DFT results

According to r²SCAN+rVV10, GaGeSbSe (space group P3m1) has a bulk modulus of 29 GPa.
According to DFT-r2SCAN, TaNbGe$_{2}$As$_{2}$ (space group P4mm) has a nearest neighbours (Ge–Ge) of 2.54 Å, a nearest neighbours (Nb–As) of 2.73 Å and a nearest neighbours (Ta–As) of 2.73 Å.
According to DFT-r2SCAN, Ru$_{2}$Al$_{3}$ (space group I4/mmm) has an interband ε2 (3 eV) of 12 and an interband ε2 (5 eV) of 8.2.
According to DFT-r2SCAN, Zr3Ni4Sb2As2 (space group I-42m) has an electron mass (in the ab plane) of 0.43 m_e and an electron mass (along c) of 1.2 m_e.
At the r²SCAN+U+rVV10 level, FePtCl6 (space group C2/c) shows a Curie Weiss temperature of -3.9 K.
According to DFT-r2SCAN, Zn$_{5}$Al$_{3}$ (space group R-3m) has a field gradient Vzz (Al) of 0.62 ×10²¹ V/m², a field gradient's asymmetry (Al) of 0.66, a quadrupole coupling size (Al) of 2.20 MHz and a highest NQR line (Al) of 0.617 MHz.
According to DFT-r2SCAN, Hf$_{2}$FePt$_{9}$ (space group P4/mmm) has an energy of formation of -0.9 eV per atom.
At the r²SCAN+rVV10 level, Cs$_{4}$SnGe$_{3}$Cl$_{12}$ (space group Im-3m) shows an energy of formation of -1.6 eV per atom.
At the DFT-r2SCAN level, MgPt2Cu (space group Cmmm) shows a unscreened plasma energy of free electrons of 6.51 eV, a least unscreened plasma energy over polarisations of 5.97 eV, a plasmonic quality −ε1/ε2 at 633 nm of 0.20, a sunlight absorbed by an opaque piece of 34 %, a daylight through a 10 nm film of 25 % and a width of hyperbolic range of 0.00 eV.
At the DFT-r2SCAN level, PdVO4 (space group I41md) shows a mean Bader basin volume (Pd) of 10.9 Å³, a mean Bader basin volume (V) of 6.7 Å³ and a mean Bader basin volume (O) of 11.0 Å³.
According to DFT-r2SCAN, Li2Sr6Cr2ON8 (space group P-1) has an elastic constant (C45) of -0.7 GPa, an elastic constant (C46) of -0.8 GPa and an elastic constant (C56) of 1.8 GPa.
According to DFT-r2SCAN, YRh2Al10 (space group Cmcm) has an elastic constant (C11) of 226 GPa, an elastic constant (C12) of 70.1 GPa, an elastic constant (C13) of 73.1 GPa, an elastic constant (C22) of 245 GPa, an elastic constant (C23) of 63.2 GPa and an elastic constant (C33) of 211 GPa.
According to DFT-r2SCAN, ordered Zr$_{0.5}$Ti$_{0.5}$V$_{2}$ (space group I-4m2) (remark: metallic, and in good metals electrons carry most of the heat) has a bulk over shear modulus of 8.65, a longitudinal sound speed of 4.68 km/s, a transverse sound speed of 1.48 km/s, a mean sound speed of 1.69 km/s, a Debye temperature of 199 K and a minimum lattice thermal conductivity of 0.67 W/(m K).
At the r²SCAN+U+rVV10 level, Fr$_{2}$LiMoBr$_{6}$ (space group Fm-3m) shows a calculated least direct gap of 2.79 eV and a calculated band gap with spin-orbit coupling of 2.77 eV.
According to DFT-r2SCAN, Ag$_{2}$Au$_{8}$In$_{3}$ (space group C2/m) has an interband ε2 (0.5 eV) of 112, an interband ε2 (0.75 eV) of 51, an interband ε2 (1 eV) of 28, an interband ε2 (1.25 eV) of 20, an interband ε2 (1.5 eV) of 18 and an interband ε2 (2 eV) of 11.
At the r²SCAN+rVV10 level, LiSO3Cl (space group C2/m) shows an electron mass (normal to the ab plane) of 0.77 m_e, an electron mass (along b) of 2.8 m_e and an electron mass (along a) of 3.0 m_e.
According to r²SCAN+rVV10, Cs$_{3}$TbAc$_{2}$Se$_{6}$ (space group C2/m) has an energy of formation of -2.1 eV per atom.
According to DFT-r2SCAN, V$_{5}$S$_{4}$ (space group I4/m) has a mean Bader charge (V) of 1.00 e and a mean Bader charge (S) of -1.25 e.
At the r²SCAN+SOC level, C15H16N2O6 (space group P21) shows a r2SCAN gap with the coupling of 3.42 eV.
According to DFT-r2SCAN, SrAgSn$_{4}$ (space group P2$_{1}$/m) has an energy of formation of -0.2 eV per atom.
At the DFT-r2SCAN level, Na2SrIrO4 (space group I-4m2) shows a mean Bader basin volume (Na) of 8.4 Å³, a mean Bader basin volume (Sr) of 16.3 Å³, a mean Bader basin volume (Ir) of 19.8 Å³ and a mean Bader basin volume (O) of 15.0 Å³.
According to r²SCAN shifted to the HSE06 gap+SOC, BiGaTe (space group Pm) has a refractive index at long wavelengths of 3.41, an electronic permittivity of 11.6, a refractive index at 589 nm of 3.85, a birefringence at long wavelengths of 0.518, a birefringence at 589 nm of 0.219 and an onset of direct absorption at 1 per μm of 0.91 eV.
At the DFT-HSE06 level, LiAgTcF$_{6}$ (space group P-31c) shows a calculated band gap of 3.9 eV.
At the DFT-r2SCAN level, Ca2Au3In4Ge2 (space group Cmmm) shows a reflectance (450 nm) of 58 %, a reflectance (550 nm) of 56 %, a reflectance (633 nm) of 55 % and a reflectance (650 nm) of 56 %.
According to DFT-r2SCAN, Mn$_{4}$Rh$_{4}$Pt$_{5}$ (space group I4/m) has a net moment of 0.0 μB per atom.
According to DFT-r2SCAN, Ca$_{3}$Ag$_{2}$Si$_{4}$O$_{14}$ (space group C2/c) has a hole mass (at 4° from c) of 5.9 m_e, a hole mass (at 4° from the normal to the bc plane) of 23 m_e and a hole mass (along b) of 24 m_e.
According to DFT-r2SCAN, BaPt5 (space group P6/mmm) has a resistivity times mean free path along worst axis of 17.2 ×10⁻¹⁶ Ω m².
At the DFT-r2SCAN level, Fe$_{4}$Ir$_{2}$GaSi (space group P-4m2) shows an elastic constant (C11) of 338 GPa, an elastic constant (C12) of 88.9 GPa, an elastic constant (C13) of 200 GPa, an elastic constant (C33) of 231 GPa, an elastic constant (C44) of 128 GPa and an elastic constant (C66) of 19.3 GPa.
According to r²SCAN+rVV10 shifted to the HSE06 gap, NpBr$_{4}$F (space group I4/m) has a refractive index at 589 nm (across c) of 2.96 and a refractive index at 589 nm (along c) of 1.84.
At the DFT-r2SCAN level, SrRuRhGe$_{2}$ (space group I-4m2) shows a reflectance (450 nm) of 44 %, a reflectance (550 nm) of 43 %, a reflectance (633 nm) of 45 % and a reflectance (650 nm) of 45 %.
According to DFT-r2SCAN, CrFeP$_{2}$ (space group Pmn2$_{1}$) has a field gradient Vzz (Cr) of 1.22 ×10²¹ V/m², a field gradient's asymmetry (Cr) of 0.93, a quadrupole coupling size (Cr) of 4.42 MHz, a highest NQR line (Cr) of 2.51 MHz, a field gradient Vzz (Fe) of -3.96 ×10²¹ V/m² and a field gradient's asymmetry (Fe) of 0.86.
According to r²SCAN+rVV10, C$_{13}$H$_{14}$N$_{4}$OS (space group P2$_{1}$) has an electrons per atom (filled shells, N 2p) of 3.3, a band centre from the valence band top (filled shells, N 2p) of -4.13 eV, an electrons per atom (filled shells, S 3p) of 3.7 and a band centre from the valence band top (filled shells, S 3p) of -3.49 eV.